Calculated properties

| Compound | Case | Functional | Remark | Result |
|---|---|---|---|---|
| zinc-blende GaP | complex of silicon incorporated on the gallium sublattice and a gallium monovacancy, charge 0, spin 1, about Cs symmetry, nucleus: P with 4 Ga at 2.36 to 2.38 Å, 3.85 Å from the atom with the most spin, mean of 2 alike | DD-PBE0 on HSE06 geometries | the isotropic part lacks core polarization | isotropic ³¹P hyperfine coupling constant 15.4 MHz; dipolar ³¹P hyperfine coupling T (A∥ = A_iso + 2T) 9.20 MHz |
| dissociation of adsorbed SiH3CH3 into SiH2CH3* and H* on the Co/Si-terminated (100) surface of CoSi at an EtCp precoverage of 1.9 nm⁻² | A = 1.56 nm² | optB88-vdW//rev-vdW-DF2 | the same calculation in rev-vdW-DF2 missed its lab check on clean surfaces' barriers; the clean surface's cell may differ in width | ΔΔE_TS (covered − clean, each vs. gas phase) -0.07 eV |